{"compound": "orthorhombic Y₅Au₄N", "space_group": "#59", "system": "NM calculation", "method": "r2SCAN meta-GGA", "density ρ [g/cc]": 9.44, "cohesive energy of the solid [eV atom⁻¹]": 5.00, "DOS(EF) [per eV per atom]": 0.58}
{"compound": "Cs2PtBr5", "space_group": "P4/mmm", "method": "r²SCAN+rVV10", "density ρ [g/cc]": 4.88, "energy above the lowest-energy combination of other phases [meV atom⁻¹]": 36, "cohesive energy of the solid [eV atom⁻¹]": 3.15, "DOS(EF) [per eV per atom]": 0.05}
{"compound": "monoclinic GaTe₂Se₄Cl₃", "space_group": "#8", "method": "rev-vdW-DF2", "density ρ [g/cc]": 3.38}
{"compound": "rhombohedral RbCu₄As₂", "space_group": "#166", "system": "NM calculation", "method": "r2SCAN meta-GGA", "density ρ [g/cc]": 6.24, "cohesive energy of the solid [eV atom⁻¹]": 3.36, "DOS(EF) [per eV per atom]": 0.28}
{"compound": "tetragonal SmPd₂Sb₂", "space_group": "#129", "method": "r2SCAN meta-GGA", "density ρ [g/cc]": 9.02, "energy above the lowest-energy combination of other phases [meV atom⁻¹]": 88, "DOS(EF) [per eV per atom]": 0.40}
{"compound": "monoclinic cesium tetrabromopalladate(II)", "space_group": "#12", "method": "r2SCAN meta-GGA", "density ρ [g/cc]": 3.96, "energy above the lowest-energy combination of other phases [meV atom⁻¹]": 28, "cohesive energy of the solid [eV atom⁻¹]": 2.91}
{"compound": "Ba2La3Cu4O10", "space_group": "I4mm", "method": "r2SCAN meta-GGA", "density ρ [g/cc]": 6.43, "energy above the lowest-energy combination of other phases [meV atom⁻¹]": 15, "cohesive energy of the solid [eV atom⁻¹]": 5.52, "DOS(EF) [per eV per atom]": 0.26}
{"compound": "HgAu2S2", "space_group": "C2/c", "method": "r²SCAN+rVV10", "density ρ [g/cc]": 9.13, "energy above the lowest-energy combination of other phases [meV atom⁻¹]": -9, "cohesive energy of the solid [eV atom⁻¹]": 3.04}
{"compound": "tetragonal LuCo₄B₄", "space_group": "#137", "method": "r2SCAN meta-GGA", "density ρ [g/cc]": 8.91, "energy above the lowest-energy combination of other phases [meV atom⁻¹]": -10, "DOS(EF) [per eV per atom]": 0.33}
{"compound": "tetragonal PdPtS₂", "space_group": "#115", "method": "r2SCAN meta-GGA", "density ρ [g/cc]": 8.09, "energy above the lowest-energy combination of other phases [meV atom⁻¹]": 3, "cohesive energy of the solid [eV atom⁻¹]": 4.43}
{"compound": "monoclinic tungsten ditelluride", "space_group": "#11", "method": "r²SCAN+D4", "density ρ [g/cc]": 8.86, "energy above the lowest-energy combination of other phases [meV atom⁻¹]": 12, "DOS(EF) [per eV per atom]": 0.14, "lab value": "WTe2 (orthorhombic, Pmn21): density 9.43 g/cm³ (298 K)"}
{"compound": "monoclinic C₂N₄S₂", "space_group": "#12", "method": "r²SCAN+D4", "density ρ [g/cc]": 1.89}
{"compound": "jalpaite (Ag₃CuS₂)", "method": "r2SCAN meta-GGA", "density ρ [g/cc]": 6.81, "energy above the lowest-energy combination of other phases [meV atom⁻¹]": 29, "cohesive energy of the solid [eV atom⁻¹]": 3.20, "lab value": "density 6.827 g/cm³ (jalpaite, calculated from X-ray cell)"}
{"compound": "BaZnGe", "space_group": "I41md", "method": "r2SCAN meta-GGA", "density ρ [g/cc]": 5.59, "energy above the lowest-energy combination of other phases [meV atom⁻¹]": 82, "cohesive energy of the solid [eV atom⁻¹]": 2.98, "DOS(EF) [per eV per atom]": 0.16}
{"compound": "tetragonal Co₂NiPt", "space_group": "#82", "method": "r2SCAN meta-GGA", "density ρ [g/cc]": 12.84, "cohesive energy of the solid [eV atom⁻¹]": 4.99, "DOS(EF) [per eV per atom]": 0.948}
{"compound": "orthorhombic RaNi₂P₄", "space_group": "#71", "method": "r2SCAN meta-GGA", "density ρ [g/cc]": 6.16, "energy above the lowest-energy combination of other phases [meV atom⁻¹]": 6, "cohesive energy of the solid [eV atom⁻¹]": 4.17, "DOS(EF) [per eV per atom]": 0.29}
{"compound": "Pt2AlIBr6", "space_group": "P-1", "method": "r²SCAN+D4", "density ρ [g/cc]": 5.13, "energy above the lowest-energy combination of other phases [meV atom⁻¹]": 55}
{"compound": "trigonal cesium tellurite", "space_group": "#150", "method": "DFT (PBE)", "density ρ [g/cc]": 4.34, "energy above the lowest-energy combination of other phases [meV atom⁻¹]": -125, "cohesive energy of the solid [eV atom⁻¹]": 3.68}
{"compound": "orthorhombic Ra₂SeBr₂", "space_group": "#62", "method": "r²SCAN+rVV10", "density ρ [g/cc]": 6.03, "cohesive energy of the solid [eV atom⁻¹]": 4.15}
{"compound": "tetragonal Pt₈Pb", "space_group": "#139", "method": "DFT (PBE)", "density ρ [g/cc]": 19.82, "energy above the lowest-energy combination of other phases [meV atom⁻¹]": 58, "cohesive energy of the solid [eV atom⁻¹]": 5.24, "DOS(EF) [per eV per atom]": 1.21}
{"compound": "Y3Pt2", "space_group": "R-3", "method": "r2SCAN meta-GGA", "density ρ [g/cc]": 8.97, "energy above the lowest-energy combination of other phases [meV atom⁻¹]": 9, "cohesive energy of the solid [eV atom⁻¹]": 5.87, "DOS(EF) [per eV per atom]": 1.13}
{"compound": "monoclinic bismuth antimonate", "method": "DFT (PBE)", "density ρ [g/cc]": 7.89, "energy above the lowest-energy combination of other phases [meV atom⁻¹]": -74, "cohesive energy of the solid [eV atom⁻¹]": 4.28}
{"compound": "cubic rubidium hexafluoroarsenate", "space_group": "#225", "method": "r²SCAN+rVV10", "density ρ [g/cc]": 2.50, "energy above the lowest-energy combination of other phases [meV atom⁻¹]": 70, "cohesive energy of the solid [eV atom⁻¹]": 3.78}
{"compound": "hexagonal manganese selenide", "space_group": "#181", "method": "r2SCAN meta-GGA", "density ρ [g/cc]": 4.97, "cohesive energy of the solid [eV atom⁻¹]": 3.71, "lab value": "MnSe (Fm-3m): density 5.59 g/cm³, cohesive energy 680 kJ/mol (heats of formation)"}
{"compound": "Eu5Nb4O16(AsO4)", "space_group": "C2/c", "method": "r2SCAN meta-GGA", "density ρ [g/cc]": 6.66, "energy above the lowest-energy combination of other phases [meV atom⁻¹]": 0, "cohesive energy of the solid [eV atom⁻¹]": 6.20}
{"compound": "AlPaMoO7", "space_group": "R3m", "method": "r2SCAN meta-GGA", "density ρ [g/cc]": 3.46, "energy above the lowest-energy combination of other phases [meV atom⁻¹]": 93, "cohesive energy of the solid [eV atom⁻¹]": 6.45}
{"compound": "ScNiBe2", "space_group": "Cmcm", "method": "DFT (PBE)", "density ρ [g/cc]": 3.99, "cohesive energy of the solid [eV atom⁻¹]": 4.35, "DOS(EF) [per eV per atom]": 0.54}
{"compound": "orthorhombic potassium perchlorate", "space_group": "#62", "method": "r²SCAN+rVV10", "density ρ [g/cc]": 2.68, "energy above the lowest-energy combination of other phases [meV atom⁻¹]": 5, "cohesive energy of the solid [eV atom⁻¹]": 3.07, "lab value": "density 2.5298 g/cm³ (orthorhombic, 298 K)"}
{"compound": "hexagonal Pb₃Bi₂Si₃O₁₂", "space_group": "#176", "method": "r2SCAN meta-GGA", "density ρ [g/cc]": 7.46, "energy above the lowest-energy combination of other phases [meV atom⁻¹]": 12, "cohesive energy of the solid [eV atom⁻¹]": 5.16}
{"compound": "orthorhombic Cs₃Ca₂MgBi₃", "space_group": "#67", "method": "r²SCAN+rVV10", "density ρ [g/cc]": 4.95, "energy above the lowest-energy combination of other phases [meV atom⁻¹]": 5, "cohesive energy of the solid [eV atom⁻¹]": 2.63}
{"compound": "orthorhombic Ca₂NbO₄", "space_group": "#65", "method": "r2SCAN meta-GGA", "density ρ [g/cc]": 3.84, "energy above the lowest-energy combination of other phases [meV atom⁻¹]": 155, "cohesive energy of the solid [eV atom⁻¹]": 6.14}
{"compound": "monoclinic LuCuS₂", "space_group": "#14", "method": "r2SCAN meta-GGA", "density ρ [g/cc]": 7.06, "energy above the lowest-energy combination of other phases [meV atom⁻¹]": 44, "cohesive energy of the solid [eV atom⁻¹]": 5.05}